Computed values

According to r²SCAN, Co2ZrSi (Cmcm) has a heat of formation of -0.56 eV/atom. At the r²SCAN level, orthorhombic ScCo6Al5 (Cmmm) shows an EFG Vzz (Sc) of 0.33 ×10²¹ V/m², a ηQ(Sc) of 0.42, a Sc NQCC (absolute value) of 1.77 MHz and a highest Sc NQR frequency of 0.373 MHz.